Computed values

| formula | case | theory | remark | In 3d BE shift vs. mean In BE of the defect-free film [eV] |
|---|---|---|---|---|
| low-density amorphous InGaZnO4 (5.53 g/cm³) | In atom (neighbours O at 2.09, 2.11, 2.17, 2.18, 2.21 and 2.47 Å; nearest metal Zn at 2.77 Å), non-defective cell, melt-quench realization 2 | HSE06 ΔSCF on r2SCAN geometries | not checked against measurements; a learned potential made the glass | 0.17 |